- tetragonal Hf0.5Zr0.5O2 (P42/nmc), in-plane lattice fixed to the polar phase's (111) plane at -1% biaxial strain, most stable orientation of this phase, one Hf16Zr16O64 special quasirandom structure: GGA-PBEsol (remark: not checked against measurements) tr(ε_∞)/3 5.38